DFT results

At the SOGGA level, SnPb5S2Se4 (C2/m, #12) (remark: doubtful: the cell and its end members may not have kept one structure) shows an energy of mixing from Pb3SSe2 and Sn3SSe2 in the Immm structure of 3.950 meV/atom.